{"formula": "HfCp(NMe2)3 adsorbed on bare Ti(0001)", "case": "molecular adsorption, coverage 0.84 nm⁻²", "xc": "rev-vdW-DF2", "remark": "the program warned about an electronic state; at best metastable, as a reacted form is lower in r2SCAN+rVV10", "minimum C-Ti distance between adsorbate C and surface Ti [Å]": 2.09}
{"formula": "CH3C(CH3)O adsorbed on N/Ti-terminated TiN(100)", "xc": "rev-vdW-DF2", "nearest surface Ti distance from adsorbate C [Å]": 2.29, "nearest surface Ti distance from adsorbate O [Å]": 1.84, "d_C–C of the adsorbed species [Å]": 1.52, "internal C-O bond length of the adsorbate [Å]": 1.45}
{"formula": "Pt(MeCp)Me3 adsorbed on bare anatase TiO2(101)", "case": "coverage 0.86 per nm², intact", "xc": "r²SCAN+rVV10", "minimum C-Ti distance between adsorbate C and surface Ti [Å]": 2.96, "largest Pt-C bond length change upon adsorption [Å]": -0.025, "largest adsorption-induced change in C-C bond length [Å]": 0.012}
{"formula": "CH3CC adsorbed on Al-terminated γ-TiAl(110)", "xc": "rev-vdW-DF2", "nearest surface Ti distance from adsorbate C [Å]": 2.04, "nearest surface Al distance from adsorbate C [Å]": 2.06, "r_max(C–C), adsorbate-internal bonds [Å]": 1.52, "length of the longest C-H bond within the adsorbed species [Å]": 1.11}
{"formula": "adsorbed CO on the clean (001) surface of C54-TiSi2", "case": "molecular adsorption, coverage 0.64 nm⁻²", "xc": "r²SCAN+rVV10", "remark": "the thin slab distorts; the surface is metastable, as it has a lower form", "minimum C-Ti distance between adsorbate C and surface Ti [Å]": 2.19, "minimum O-Ti distance between adsorbate O and surface Ti [Å]": 1.96, "minimum C-Si distance between adsorbate C and surface Si [Å]": 1.90, "largest C-O bond length change upon adsorption [Å]": 0.193}